Calculated properties

Formula & Space group & Theory & Remark & Enthalpy of formation [eV per atom] & lab value \\
\hline
Co₂RuSi & Fm-3m & MACE-MPA-0 (machine-learned potential) & - & 0.00 & - \\
Hg₅SSe₂Te₂ & Imm2 & PET-OMAD-S+D3(BJ) (machine-learned potential) & - & -0.10 & - \\
AlWMo & I4mm & PET-OMat-S (machine-learned potential) & - & -0.08 & - \\
Al3AsSb2 & P3m1 & PBEsol & - & -0.19 & - \\
Ga₅P₃As₂ & R3m & PBEsol & doubtful: it includes the strain energy of another functional's geometry & -0.35 & - \\
BaSrTi₂O₆ & P4/mmm & PBEsol & - & -3.21 & - \\
MgNbC₂ & P4/mmm & PBE & - & 0.21 & - \\
Nb₂O₅ & I4/mmm & r2SCAN & - & -2.72 & Nb2O5 (phase not stated): formation enthalpy -462.96 kcal/mol (298 K) \\
ZrSe2 & Fm-3m & PET-OMat-S (machine-learned potential) & doubtful: it includes the strain energy of another functional's geometry & -1.02 & - \\
Sn₂TiSe₃Te₃ & P3m1 & r2SCAN+rVV10 & doubtful: it includes the strain energy of another functional's geometry & -0.49 & - \\
Ge2Si3C3Sn2 & P3m1 & r2SCAN+rVV10 & doubtful: it includes the strain energy of another functional's geometry & 0.40 & - \\
TiWO₅ & I4mm & r2SCAN & - & -2.56 & - \\
Hf2GeSn & R3m & WC & - & 0.00 & - \\
ScBN₂ & P3m1 & PBE & - & -0.69 & - \\
GeO2 & C2/c & rSCAN & doubtful: it includes the strain energy of another functional's geometry & -1.70 & GeO2 (amorphous): formation enthalpy -128.3 kcal/mol (298 K, glass) \\
NaYCdN₂ & P-4m2 & LDA & - & -0.52 & - \\
GeSSe & P2₁/m & r2SCAN+rVV10 & doubtful: it includes the strain energy of another functional's geometry & -0.25 & - \\
TaIrO₄ & Pmn2₁ & LDA & doubtful: it includes the strain energy of another functional's geometry & -2.27 & - \\
Sc₃Al₂N₅ & C2/m & r2SCAN & - & -1.82 & - \\
MgZnO₂ & Cmmm & r2SCAN & - & -2.27 & - \\
AgAlTe₂ & P3m1 & SevenNet-0 (machine-learned potential) & - & -0.29 & - \\
In₂PAs & P3m1 & PBE+D3(BJ) & - & -0.18 & - \\
ThCoPb & P-62m & PBEsol & - & -0.30 & - \\
HfSnO₄ & R-3m & MACE-MPA-0 (machine-learned potential) & - & -2.62 & - \\
MnPtP & F-43m & PBEsol & - & -0.22 & - \\
WAl₂ & Fm-3m & r2SCAN & - & 0.70 & - \\
LiCdIn₂ & F-43m & LDA & doubtful: it includes the strain energy of another functional's geometry & -0.11 & - \\
Al2PN & P-4m2 & PBEsol & - & -0.80 & - \\
ReSSe & P-6m2 & r2SCAN & doubtful: it includes the strain energy of another functional's geometry & -0.22 & - \\
V4MoCAs4 & P3m1 & PBEsol & - & -0.36 & - \\
SnCdTiTe₄ & R3m & vdW-DF-C09 & doubtful: it includes the strain energy of another functional's geometry & -0.34 & - \\
Pb₃ZrSn₂O₉ & Cm & PBE & doubtful: it includes the strain energy of another functional's geometry & -1.79 & - \\